{"formula": "CrIr₃", "sg": "Pm3̄m", "case": "substitutional Fe on the Ir site, 1 of 24 replaced", "xc": "PBEsol", "remark": "doubtful", "density of states N(E) averaged over approximately EF ± 0.4 eV [states/eV per atom]": 0.777, "near-EF spin polarization [%]": 36.95, "total magnetization of the cell [Bohr magnetons]": 8.327, "largest local spin magnetic moment μ_spin [Bohr magnetons]": 1.839}
{"formula": "Pd3Ni3Ag2Sn4", "sg": "P2/m", "xc": "r²SCAN+rVV10", "density of states N(E) averaged over approximately EF ± 0.4 eV [states/eV per atom]": 0.356}
{"formula": "TiPt₅P", "sg": "P4/mmm", "case": "substitutional Zr on the Ti site, 1 of 4 replaced", "xc": "LDA", "density of states N(E) averaged over approximately EF ± 0.4 eV [states/eV per atom]": 0.583}
{"formula": "HfZrTaSi₆", "sg": "P2", "case": "neutral Hf vacancy, 36-atom host supercell", "xc": "r²SCAN+SOC", "density of states N(E) averaged over approximately EF ± 0.4 eV [states/eV per atom]": 0.312}
{"formula": "MoSi₇C₈", "sg": "P3m1", "case": "substitutional Ge on the Si site (site 3 of 7), 4.76% Ge-doped", "xc": "HSE06", "remark": "doubtful: the cells may differ in a second way, such as a distortion that only some of them made, so their differences needn't come from the stated change", "density of states N(E) averaged over approximately EF ± 0.4 eV [states/eV per atom]": 0.076}
{"formula": "Ba₂SrIrO₆", "sg": "C2/m", "xc": "PBEsol", "density of states N(E) averaged over approximately EF ± 0.4 eV [states/eV per atom]": 0.363, "near-EF spin polarization [%]": 47.09, "largest local spin magnetic moment μ_spin [Bohr magnetons]": 1.457}
{"formula": "ScTi₅N₆", "sg": "C2/m", "case": "neutral N vacancy (site 2 of 2), 36-atom host supercell", "xc": "r2SCAN", "density of states N(E) averaged over approximately EF ± 0.4 eV [states/eV per atom]": 0.382}
{"formula": "Fe₃O₄", "sg": "Fd3̄m", "case": "substitutional W on the Fe site (4-fold site), 1 of 12 replaced", "xc": "PBEsol", "density of states N(E) averaged over approximately EF ± 0.4 eV [states/eV per atom]": 0.671, "near-EF spin polarization [%]": -50.54, "total magnetization of the cell [Bohr magnetons]": 47.83, "largest local spin magnetic moment μ_spin [Bohr magnetons]": 3.646}
{"formula": "SrAg₆Zn₆", "sg": "C2/m", "case": "neutral Zn antisite on the Ag site (site 2 of 3), 26-atom host supercell", "xc": "HSEsol", "density of states N(E) averaged over approximately EF ± 0.4 eV [states/eV per atom]": 0.270}
{"formula": "RhInBi", "sg": "F-43m", "xc": "r2SCAN", "density of states N(E) averaged over approximately EF ± 0.4 eV [states/eV per atom]": 0.422}
{"formula": "TaNbV2N4", "sg": "P-6m2", "case": "Ru substituting for Ta, 1 in 4", "xc": "r2SCAN", "density of states N(E) averaged over approximately EF ± 0.4 eV [states/eV per atom]": 0.341}
{"formula": "Ba₂V₅O₉", "sg": "P4/mmm", "case": "substitutional S on the O site (site 4 of 4), 1 of 18 replaced", "xc": "SG4", "density of states N(E) averaged over approximately EF ± 0.4 eV [states/eV per atom]": 0.417}